DFT results

| compound | symmetry | functional | result |
|---|---|---|---|
| CH7N7O4 | P-1 | r²SCAN+rVV10 shifted to the HSE06 gap | refractive index at 589 nm nearly normal to the ac plane 1.45; principal index of refraction at λ = 589 nm with vibration direction 38° from c 1.85; refractive index at 589 nm for light polarized at 34° to a 1.91 |
| SnSO4 (stannous sulfate) | P21/c | r²SCAN shifted to the HSE06 gap | RI at 589 nm (along b) 1.80; principal index of refraction at λ = 589 nm with vibration direction 28° from c 1.83; refractive index at 589 nm for light polarized at 31° to a 1.86 |
| Na2CdHfO4 | P2/m | r²SCAN shifted to the HSE06 gap | principal refractive index at 589 nm (axis nearly normal to the ab plane) 1.85; RI at 589 nm (along b) 1.95; refractive index at 589 nm for light polarized at 9° to a 1.97 |
| KNaAgP | P21/m | r²SCAN+rVV10 shifted to the HSE06 gap | principal index of refraction at λ = 589 nm with vibration direction 37° from c 2.78; refractive index at 589 nm for light polarized at 50° to a 3.31; RI at 589 nm (along b) 4.56 |
| CsReF8 (cesium octafluororhenate(VII)) | P4/nmm | r²SCAN shifted to the HSE06 gap | index of refraction at 589 nm for light polarized perpendicular to the c-axis 1.70; refractive index at 589 nm for light polarized along c 1.66 |
| HgCdSe2 | Pmn21 | r²SCAN+rVV10 shifted to the HSE06 gap | a-axis refractive index at 589 nm 2.80; RI at 589 nm (along b) 2.78; refractive index at 589 nm for light polarized along c 2.82 |
| Rb3AlSb2 | Ibam | r²SCAN+rVV10 shifted to the HSE06 gap | a-axis refractive index at 589 nm 3.34; RI at 589 nm (along b) 2.73; refractive index at 589 nm for light polarized along c 3.21 |
| rhombohedral lanthanum oxyfluoride | - | r²SCAN shifted to the HSE06 gap | index of refraction at 589 nm for light polarized perpendicular to the c-axis 1.85; refractive index at 589 nm for light polarized along c 1.82 |
| RbCr5O8 | C2/m | r²SCAN+U shifted to the HSE06 gap | refractive index at 589 nm for light polarized at 27° to a 2.09; principal index of refraction at λ = 589 nm with vibration direction 43° from c 2.13; RI at 589 nm (along b) 2.21 |
| BaZnO2 | Cmcm | r²SCAN shifted to the HSE06 gap | a-axis refractive index at 589 nm 2.04; RI at 589 nm (along b) 2.01; refractive index at 589 nm for light polarized along c 1.96 |
| SrPb(CN2)Cl2 | Cm | r²SCAN shifted to the HSE06 gap + spin-orbit coupling | principal index of refraction at λ = 589 nm with vibration direction 20° from c 1.94; RI at 589 nm (along b) 1.97; refractive index at 589 nm for light polarized at 12° to a 2.33 |
| Np(PO4)F | P21/c | r²SCAN shifted to the HSE06 gap | refractive index at 589 nm for light polarized at 42° to a 1.76; principal index of refraction at λ = 589 nm with vibration direction 40° from c 1.78; RI at 589 nm (along b) 1.83 |
| Ba4PdBi2Sb2 | C2/m | r²SCAN shifted to the HSE06 gap + spin-orbit coupling | refractive index at 589 nm nearly normal to the bc plane 3.19; RI at 589 nm (along b) 3.74; principal index of refraction at λ = 589 nm with vibration direction 5° from c 4.02 |
| SrCa2MnBr8 | P2/m | r²SCAN+U+rVV10 shifted to the HSE06 gap | refractive index at 589 nm for light polarized at 24° to a 1.83; principal index of refraction at λ = 589 nm with vibration direction 23° from c 1.83; RI at 589 nm (along b) 1.85 |
| Ag2P2O7 | C2/m | r²SCAN shifted to the HSE06 gap | refractive index at 589 nm for light polarized at 26° to a 1.84; principal index of refraction at λ = 589 nm with vibration direction 44° from c 3.46; RI at 589 nm (along b) 4.99 |
| BaY2PtO5 | P4/mbm | r²SCAN shifted to the HSE06 gap | index of refraction at 589 nm for light polarized perpendicular to the c-axis 2.23; refractive index at 589 nm for light polarized along c 2.29 |
| Rb3Cd2Br3Cl4 | Immm | r²SCAN+rVV10 shifted to the HSE06 gap | a-axis refractive index at 589 nm 1.77; RI at 589 nm (along b) 1.81; refractive index at 589 nm for light polarized along c 1.80 |
| Ra3TiO5 | I4/mcm | r²SCAN shifted to the HSE06 gap | index of refraction at 589 nm for light polarized perpendicular to the c-axis 1.99; refractive index at 589 nm for light polarized along c 2.00 |
| In2AlAsSe3 | Cm | r²SCAN+rVV10 shifted to the HSE06 gap | RI at 589 nm (along b) 2.88; a-axis refractive index at 589 nm 2.97; refractive index at 589 nm normal to the ab plane 3.16 |
| SrEuAg2Te2F2 | P4mm | r²SCAN shifted to the HSE06 gap | index of refraction at 589 nm for light polarized perpendicular to the c-axis 2.54; refractive index at 589 nm for light polarized along c 2.53 |
| Cu2HgSiSe2S2 | Fmm2 | r²SCAN shifted to the HSE06 gap | a-axis refractive index at 589 nm 3.06; RI at 589 nm (along b) 3.29; refractive index at 589 nm for light polarized along c 3.03 |
| C14H20N4S | P21 | r²SCAN+rVV10 shifted to the HSE06 gap | principal index of refraction at λ = 589 nm with vibration direction 28° from c 1.89; RI at 589 nm (along b) 2.09; refractive index at 589 nm for light polarized at 30° to a 2.13 |
| SnP2O6 (tin(II) metaphosphate) | Cc | r²SCAN shifted to the HSE06 gap | principal index of refraction at λ = 589 nm with vibration direction 5° from c 1.62; refractive index at 589 nm nearly normal to the bc plane 1.67; RI at 589 nm (along b) 1.68 |
| Ru2Sb3As | Pm | r²SCAN shifted to the HSE06 gap | RI at 589 nm (along b) 4.42; principal index of refraction at λ = 589 nm with vibration direction 25° from c 4.90; refractive index at 589 nm for light polarized at 24° to a 5.14 |